GeO in P2₁2₁2₁ by r²SCAN => energy of formation -1.2 eV per atom [observed: GeO (phase not stated): formation enthalpy = -1.357 eV/atom (298.15 K, brown form)]